Simulation summary

[r2SCAN+rVV10] a single Mo adatom on Ta(100): distance to the nearest Ta atom (at the easiest hop's saddle) = 2.32 Å, height above the clean surface's outermost atom (at the easiest hop's saddle) = 1.08 Å, Bader charge (at the easiest hop's saddle) = -0.63 e, magnitude of its Hirshfeld spin moment (at the easiest hop's saddle) = 0.33 μB